Calculations on a neutral Se vacancy (site 3 of 3) in W3VS5Se3 in P3m1 (36-atom cell, from the pure elements) with rVV10 yield an E_f of 2.38 eV.
Calculations on the (110) surface of Zr5TaZn4 in P4/mmm (4.7 Å film) with HISS (remark: doubtful) yield a N(E) within ~0.2 eV of EF of 0.850 states/eV per atom.
With r²SCAN+SOC, we obtain for a (010) slab of Ti4MoBi in No. 12 (5.1-Å-thick slab) a work function φ of 3.47 eV.
With PET-OMAD-S (machine-learned potential), we obtain for Pb5TeSe4 in No. 2 a volume of 29.4 Å3/atom.